DFT results

We ran SCAN on ordered In₀.₅Ga₀.₅Bi [P3m1] and found that its E_form is -0.01 eV per atom.
We ran rVV10 on Sr₂CdI₆ [P-31m] and found that its E_form is -1.67 eV per atom.
When PbPo [F-43m] is calculated with PET-MAD-S 1.6 (machine-learned potential), the E_form is -0.10 eV per atom.
We ran r2SCAN+rVV10 on FeScF₆ [R-3] and found that its E_form is -3.45 eV per atom.
We ran r²SCAN on NaAlTe₂ [C2] and found that its E_form is -0.79 eV per atom.
When AgCN [P6mm] is calculated with optB86b-vdW (remark: doubtful: it relaxed to a cell whose proportions differ from the given one's by over 8%), the E_form is 0.45 eV per atom. When AgCN (R3m) is measured, the formation enthalpy is 146.2 kJ/mol (298.16 K).
When Sr₂Sn [Fm-3m] is calculated with RPA@r2SCAN, the E_form is -0.69 eV per atom.
When Sr₂NCl [R-3m] is calculated with optB88-vdW (remark: doubtful: it includes the strain energy of another functional's geometry), the E_form is -1.72 eV per atom.
When Li₂AgPS₄ [I-42m] is calculated with HSE06 (remark: doubtful: it includes the strain energy of another functional's geometry), the E_form is -0.79 eV per atom.
We ran rev-vdW-DF2 on AlTlBi₂ [I-42d] (remark: doubtful: it includes the strain energy of another functional's geometry) and found that its E_form is 0.16 eV per atom.
We ran PET-OMAD-S (machine-learned potential) on Sr₄Au₄In₃Ag [P1] and found that its E_form is -0.59 eV per atom.
We ran PET-OMAD-S (machine-learned potential) on KLuSe₂ [P-3m1] and found that its E_form is -1.55 eV per atom.
When HfCo₂Cu [P4/mmm] is calculated with MACE-MPA-0 (machine-learned potential), the E_form is -0.22 eV per atom.
When Ca2ScRuO6 [Fm-3m] is calculated with HSE06 (remark: not the ground state), the E_form is -2.48 eV per atom.
When chalcopyrite ZnGeSb₂ is calculated with PET-OMAD-S+D3(BJ) (machine-learned potential), the E_form is 0.09 eV per atom.
We ran SevenNet-l3i5 (machine-learned potential) on Ta₃Ti₂CN₄ [P3m1] and found that its E_form is -1.10 eV per atom.